Computed values

compound	space group	system	method	remark	result
tetragonal EuZnSbF	P4/nmm, tetragonal	(101) slab, thickness t = 7.7 Å	DFT (PBEsol)	-	largest spin moment on one atom 6.769 μB
tetragonal Co₅Se₈	I4̄m2, tetragonal	neutral missing Co atom (6-fold site), Se-rich limit, 26-atom supercell	HSE06 hybrid DFT	doubtful: it includes the strain energy of another functional's geometry	defect formation energy 1.28 eV
monoclinic Ga₅N₂As₃	C2, monoclinic	-	HSE06 hybrid DFT	-	calculated widest gap near the Fermi level 1.047 eV; calculated gap between filled and empty levels 1.047 eV
monoclinic Ta₅Mo	C2/m, monoclinic	(100) slab, thickness t = 19.6 Å	EAM (force field)	-	surface energy 2.51 J/m²
hexagonal Ca₃Sn	P6₃/mmc, hexagonal	neutral Sn self-interstitial, Sn-rich limit, 24-atom supercell	SG4	doubtful: it includes the strain energy of another functional's geometry	defect formation energy -0.27 eV
hexagonal ordered K₂Mg₀.₅Cd₀.₅Sn	P6̄m2, hexagonal	-	HSE12s	-	calculated gap between filled and empty levels 0.000 eV
barite (BaSO₄)	-	(001) slab, thickness t = 7.1 Å	DFT-LDA	-	calculated band gap 5.60 eV
monoclinic TiHf₅NbC₇	Cm, monoclinic	neutral Nb-on-Hf antisite (site 5 of 5), 42-atom simulation cell	r2SCAN meta-GGA	-	density of states within about 0.4 eV of the Fermi level 0.189 states/eV per atom
tetragonal Mn₂CoSi	I4/mmm, tetragonal	neutral Co-on-Si antisite, 32-atom simulation cell	DFT (PBEsol)	doubtful	density of states within about 0.4 eV of the Fermi level 0.798 states/eV per atom; spin polarisation near the Fermi level 57.76 %; net spin moment of the cell 19.7 μB; largest spin moment on one atom 2.622 μB
tetragonal CaNiRuGe₂	I4̄m2, tetragonal	(100) slab, thickness t = 4.0 Å	HSE06 hybrid DFT	doubtful: it includes the strain energy of another functional's geometry	surface energy 1.48 J/m²
monoclinic TiTa₂Ge₃Si₃	C2, monoclinic	-	r2SCAN+rVV10	doubtful: it includes the strain energy of another functional's geometry	energy of formation -0.38 eV per atom
orthorhombic Pd₂Ni₃GeSi₃	Amm2, orthorhombic	(010) slab, thickness t = 10.7 Å	HSE06 hybrid DFT	doubtful: it includes the strain energy of another functional's geometry	surface energy 1.39 J/m²
monoclinic Sr₂MgPoO₆	C2/m, monoclinic	neutral missing Sr atom, 30-atom simulation cell	HSE06 hybrid DFT	-	calculated widest gap near the Fermi level 3.361 eV; calculated gap between filled and empty levels 0.000 eV; net spin moment of the cell 2 μB; largest spin moment on one atom 0.649 μB
tetragonal RuSn₂	I4/mcm, tetragonal	substitutional In impurity at the Sn site, 1 of 16 replaced	HSE06 hybrid DFT	doubtful: it includes the strain energy of another functional's geometry	substitution energy 0.21 eV
cubic TiNbMnRu	F4̄3m, cubic	(110) slab, thickness t = 4.3 Å	DFT (PBEsol)	-	surface energy 2.68 J/m²
tetragonal Mg₂TiGa	P4/mmm, tetragonal	neutral missing Ti atom, 32-atom host supercell, chemical potentials taken from the elemental phases	r2SCAN meta-GGA	-	defect formation energy 1.20 eV
monoclinic HgZn₂SeTe₂	Pm, monoclinic	substitutional Cd impurity at the Zn site (site 4 of 4), dopant: Cd, 12.5%	r2SCAN meta-GGA	-	calculated widest gap near the Fermi level 0.506 eV; calculated gap between filled and empty levels 0.506 eV
monoclinic Ba₂BiTaO₆	-	substitutional Ru impurity at the Bi site, 1 of 4 replaced	r2SCAN meta-GGA	-	net spin moment of the cell 1 μB; largest spin moment on one atom 0.673 μB
monoclinic ordered In₀.₁Ga₀.₁Al₀.₈As₀.₄Sb₀.₆	Pm, monoclinic	-	revTPSS	doubtful: it includes the strain energy of another functional's geometry	energy of formation -0.17 eV per atom
SrCa2Zn3	P4/mmm	(101) surface, 10.5 Å film	r2SCAN+rVV10	-	calculated band gap 0.00 eV
Cu2Sb-type MnAlGe	-	substitutional Ga impurity at the Al site, 1 of 8 replaced	mBEEF	doubtful: it includes the strain energy of another functional's geometry	substitution energy 0.34 eV
Ba2AuAs	Immm	-	DFT (PBEsol)	-	volume 30.1 Å³ per atom
inverse Heusler Fe₂CoGe	-	(110) slab, thickness t = 8.0 Å	r2SCAN meta-GGA	-	density of states within about 0.2 eV of the Fermi level 0.670 states/eV per atom; spin polarisation near the Fermi level -43.72 %; largest spin moment on one atom 3.022 μB
Sc₆Ag₅Sn	-	(001) film, approximately 7 Å thick, {110} in cubic notation	WC	-	density of states within about 0.2 eV of the Fermi level 1.153 states/eV per atom
orthorhombic Y₂CoNi₃As₄	C222, orthorhombic	substitutional Sn impurity at the As site (site 3 of 3), 1 of 12 replaced	r2SCAN meta-GGA	-	lattice constant a 5.861 Å; lattice constant b 5.865 Å; lattice constant c 9.430 Å; mean distance from the doped site to its 5 nearest neighbours 2.540 Å; change in volume per atom 1.900 %
tetragonal Ba₈Sb₅Te	I4̄, tetragonal	neutral missing Ba atom (site 2 of 2), 28-atom host supercell, chemical potentials taken from the elemental phases	DFT (PBEsol)	-	defect formation energy 3.65 eV
orthorhombic Hf₂NiSi₃	Fmmm, orthorhombic	neutral Si-on-Ni antisite, 36-atom simulation cell	DFT-LDA	-	density of states within about 0.4 eV of the Fermi level 0.331 states/eV per atom
rhombohedral BaRhCu₂	R3m, rhombohedral	(112̄0) slab, thickness t = 6.4 Å	HSEsol+SOC	-	work function 3.03 eV
monoclinic FeMo₃B₄	Pm, monoclinic	-	BEEF-vdW	-	net moment 0.23 μB per atom
tetragonal Pd₂CuIn	I4/mmm, tetragonal	(100) slab, thickness t = 10.1 Å	DFT (PBEsol)	-	surface energy 1.55 J/m²
orthorhombic Ba₂Pt₃PdGa₄	C222, orthorhombic	-	TM	-	density of states within about 0.4 eV of the Fermi level 0.537 states/eV per atom
BaMgCu	P4/nmm	(101) surface, 7.8 Å film	vdW-DF-C09	-	calculated band gap 0.00 eV